First-principles data

| formula | symmetry | system | method | frequency below which phonons contribute 50% of κ<sub>L</sub> in 100 nm grains [cm⁻¹] | frequency below which phonons contribute 90% of κ<sub>L</sub> in 100 nm grains [cm⁻¹] |
|---|---|---|---|---|---|
| Ba<sub>5</sub>Ru<sub>2</sub>O<sub>9</sub>Br<sub>2</sub> | P6<sub>3</sub>/mmc, hexagonal | at 600 K | DFT-r2SCAN | 42 | 484 |